Simulation summary

| compound | system | theory | remark | only stable charge state within the gap of amorphous In3GaZn2O8 [e] |
|---|---|---|---|---|
| oxygen vacancy (V_O) close to the interface between amorphous HfO2 and amorphous In3GaZn2O8 | 1.1 Å into the amorphous HfO2 from interface 1, at a site bonded to 2 Hf + 1 Zn | r2SCAN meta-GGA | one site in one model; shallow levels aren't counted; a lower structure may be missing | 2 |
| substitutional Sn on an In site near the amorphous Al2O3/amorphous In3GaZn2O8 interface | 2.4 Å into the amorphous In3GaZn2O8 from interface 1 | HSE06 hybrid DFT | one site in one model; shallow levels aren't counted | 1 |